Calculated properties

With r2SCAN+rVV10, we obtain for a bilayer of H-MoSeTe (Se-Mo-Te from the bottom) with its upper layer shifted 7/12 of the cell's long diagonal from AbA AcA stacking (sites lettered from the bottom, anions in capitals, AbA BaB is at 1/3) (remark: not checked against measurements) an energy relative to AbA BaB stacking of 29.95 meV per unit cell, an interlayer spacing between the facing atomic planes of 3.539 Å and an electrostatic potential step (vacuum above minus below) of 1407.3 mV.
Calculations on a bilayer of H-WSTe (Te-W-S from the bottom) on H-WSTe (S-W-Te from the bottom) in AbA AcA stacking (sites lettered from the bottom, anions in capitals) with HSE06-D3(BJ) on r2SCAN+rVV10 geometries (remark: not checked against measurements; sensitive to the layer spacing, which this method didn't relax) yield an energy relative to AbA BaB stacking of 175.86 meV per unit cell.